RPA@r²SCAN predicts that HfPdPb (F4̄3m) has a formation energy of -0.51 eV/atom. PBEsol predicts that CePt2Zn3 (P6/mmm) (-1% biaxial strain in the (0001) plane) has a volume of 16.9 Å³/atom. PBEsol predicts that W₃Se₃S₂Te (Cm) has a hole mass (harmonic mean over directions) of 0.910 m_e. r2SCAN gives Ga₂Al₃BAs₆ (Cm) (biaxially strained by +1.2% in the (010) plane) a hole mass (harmonic mean over directions) of 0.189 m_e, an energy relative to the unstrained cell of 3.469 meV/atom and a mean in-plane stress, positive in tension of 2.142 GPa. MACE-MPA-0 (machine-learned potential) gives Sn5Ge3Pb4 (P3m1) an elastic constant C44 of 6.48 GPa, a Poisson's ratio (Hill average) of 0.405, a longitudinal speed of sound in a polycrystal of 2.627 km/s, a transverse speed of sound in a polycrystal of 1.052 km/s and an elastic Debye temperature of 109.2 K. r2SCAN predicts that Ag₄In₄S₆TeSe (P1) has a hole mass (harmonic mean over directions) of 0.315 m_e. MACE-MPA-0 (machine-learned potential) gives Li₂MgSnS₄ (Pc) a bulk modulus of 34 GPa. HSE06 gives UAs (uranium arsenide) (Pm3̄m) a magnetic moment of 1.48 μB/atom. HSE06 gives Lu₃CP (Cmcm) (remark: without LO-TO splitting) a highest zone-center phonon of 453 cm-1. PBEsol gives Ti4B3C (Pm-3m) a volume of 10.9 Å³/atom. r2SCAN gives Co₂NiGa (P4/mmm) (remark: doubtful: the cell is unstable against strain in DFT) an elastic constant C11 of 196.7 GPa, an elastic constant C12 of 260.7 GPa, an elastic constant C13 of 126.9 GPa, an elastic constant C33 of 255.4 GPa and an elastic constant C44 of 95.74 GPa. r²SCAN+D3(BJ) gives C38H40Cl6N6O2S2 (P-1) (at 2 GPa) (remark: doubtful: the cell isn't fully relaxed) an electron effective mass of 0.89 m_e. vdW-DF3-opt2 predicts that Sc₄RhNi₂Ga (R3̄m) (at the lattice parameters of Sc₄RhPd₂Ga) has a density of states within about 0.2 eV of the Fermi level of 0.669 states/eV per atom. vdW-DF-C09 gives Ga₂O₂ClBr (Pmm2) an electron effective mass of 0.33 m_e. rSCAN gives BeAg₂GeTe₃S (P1) a hole mass (harmonic mean over directions) of 0.235 m_e. r2SCAN gives V2Mn4GeSi (P4/mmm) a formation energy of -0.11 eV/atom.